Calculated properties

HgZn4S4Se in R3m was studied in TASK, where its hole effective mass (harmonic mean over directions) equals 0.498 m₀.
Within LDA, CsRb2TlCl4 in P2/m, no. 10 (remark: doubtful) is found to have a hole effective mass (harmonic mean over directions) of 1.628 m₀.
Au2CuVTe4 in P-42m, no. 111 was studied in HISS, where its hole effective mass (harmonic mean over directions) equals 0.316 m₀, its arithmetic mean of the Voigt and Reuss shear moduli equals 15.49 GPa, its Hill Young's modulus EH equals 39.37 GPa, its elastic modulus C11 equals 52.57 GPa, its elastic modulus C12 equals 18.60 GPa and its elastic modulus C13 equals 17.06 GPa.
Within r2SCAN+SOC, PdPtAgS3 in C2/m, no. 12 is found to have a hole effective mass (harmonic mean over directions) of 0.661 m₀ and a mixing energy relative to Pd2AgS3 and Pt2AgS3 in the P-3m1 structure of -9.600 meV per atom.
Within AM05, Ti2PtNiGe2 in R3m, no. 160 is found to have a hole effective mass (harmonic mean over directions) of 1.042 m₀.
Within r2SCAN+rVV10, Ca2LaNbO6 in I4/m (remark: doubtful) is found to have a hole effective mass (harmonic mean over directions) of 1.571 m₀.
BaTa2O6 (barium metatantalate) in C2/m, no. 12 was studied in r2SCAN+D3(BJ) (remark: doubtful), where its hole effective mass (harmonic mean over directions) equals 1.317 m₀.
SrCdH2O2F2 in Pm, no. 6 was studied in PBEsol (remark: doubtful), where its hole effective mass (harmonic mean over directions) equals 2.695 m₀.
Within TM, AlInTeS5 in P1, no. 1 is found to have a hole effective mass (harmonic mean over directions) of 1.357 m₀.
Mg2GaBiO6 in R3, no. 146 was studied in AM05, where its hole effective mass (harmonic mean over directions) equals 1.954 m₀.
Within r2SCAN, CsAuS2 in P4/mbm, no. 127 is found to have a hole effective mass (harmonic mean over directions) of 1.176 m₀.
Na2ZnSiSe4 in I-42m was studied in r2SCAN, where its hole effective mass (harmonic mean over directions) equals 0.934 m₀.
RbK3Cu4O4 in Imm2 was studied in r2SCAN+D4 (remark: doubtful), where its hole effective mass (harmonic mean over directions) equals 0.746 m₀.
Within PBEsol, Mg6Te5S in Pm, no. 6 is found to have a hole effective mass (harmonic mean over directions) of 0.498 m₀, an arithmetic mean of the Voigt and Reuss shear moduli of 11.97 GPa, a Hill Young's modulus EH of 32.52 GPa, an ω_max(Γ) of the simulation cell of 324.4 cm-1, a mixing energy relative to MgS and MgTe in the R3m structure of 22.81 meV per atom and a ν (Hill average) of 0.358.
Within r2SCAN, Rb6OTe2 in P-3m1 (remark: doubtful) is found to have a hole effective mass (harmonic mean over directions) of 5.288 m₀.
Within LMBJ, CsRb3Au2HCl in Pm, no. 6 (remark: doubtful) is found to have a hole effective mass (harmonic mean over directions) of 1.753 m₀.